Simulation summary

* BTe3O3F15 (P63/m), +3% biaxial strain in the (0001) plane: rVV10 ΔE vs. the undeformed cell 3.188 meV/atom, mean in-plane normal stress in the tension-positive convention 1.008 GPa
* CsUO3Br (P21/m, No. 11), +1% uniaxial strain parallel to [010]: r2SCAN ΔE vs. the undeformed cell 0.589 meV/atom, uniaxial stress σ (positive in tension) 0.777 GPa
* Hf3ZrO8 (Amm2), +3% biaxial strain in the (001) plane, other dimensions held: TM ΔE vs. the undeformed cell 35.38 meV/atom, mean in-plane normal stress in the tension-positive convention 16.50 GPa
* Sr2MgO2I2 (C2/m, No. 12), +2% (001) biaxial strain, out-of-plane dimension fixed: r2SCAN ΔE vs. the undeformed cell 6.346 meV/atom, mean in-plane normal stress in the tension-positive convention 2.035 GPa
* lead tin sulfide (PbSnS2) (Amm2, No. 38), +1% (001) biaxial strain, out-of-plane dimension fixed: LDA ΔE vs. the undeformed cell 2.108 meV/atom, mean in-plane normal stress in the tension-positive convention 1.500 GPa
* W2MoCo3 (Pmm2), -1.2% biaxial strain in the (010) plane: HSE06 ΔE vs. the undeformed cell 4.382 meV/atom, mean in-plane normal stress in the tension-positive convention -4.396 GPa
* intermetallic NbCu2CoAl2 (Pmma, No. 51), -1% uniaxial strain parallel to [010]: PET-MAD-S 1.6 (machine-learned potential) ΔE vs. the undeformed cell 0.522 meV/atom, uniaxial stress σ (positive in tension) -1.348 GPa
* rocksalt ZnO, +0.75% uniaxial strain parallel to [001]: PET-OMat-S (machine-learned potential) ΔE vs. the undeformed cell 0.143 meV/atom, uniaxial stress σ (positive in tension) 0.653 GPa